Computed values

* α-cristobalite SiO2(101) with 4.9 single silanols per nm², band of the skeletal bend at CH bonded to two C and Hf (mixed with the bend of CH bonded to two C and Hf; skeletal bend at Hf bonded to 11 C and O; the higher in wavenumber of 2 such; 4 modes per cell) at the reacting site after the step O-H* + HfCp2Me2 → O-Hf(C5H5)2Me* + CH4, 1.6 nm² cell: rev-vdW-DF2 (remark: such values missed their lab check in r2SCAN+rVV10; the product may have lower forms) harmonic wavenumber (intensity-weighted mean) 833 cm-1
* amorphous InGaZnO4 with 6.9 OH per nm², gain peak (mostly the antisymmetric C-H stretch of CH3 bonded to Si) in the infrared difference spectrum (after less before, reacting groups only, field normal to the surface, 20 cm-1 line width) of the step O-H* + O-SiMe2(NMe2)* → (O)2SiMe2* + HNMe2 (earlier: SiMe2(NMe2)2 binds at O-H and loses NMe2 as HNMe2), 1.2 nm² cell: r2SCAN+rVV10 (remark: such values missed their lab check in r2SCAN+rVV10; one small patch, and a learned potential made the glass; the product may have lower forms) harmonic wavenumber 3057 cm-1
* bare monoclinic HfO2(-111), gain peak (mostly the antisymmetric C-H stretch of CH3 bonded to Si) in the infrared difference spectrum (after less before, reacting groups only, field normal to the surface, 20 cm-1 line width) of the step SiMe3Cl → SiMe3* + Cl*, 1.3 nm² cell: r2SCAN+rVV10 (remark: such values missed their lab check in r2SCAN+rVV10; the product may have lower forms) harmonic wavenumber 3080 cm-1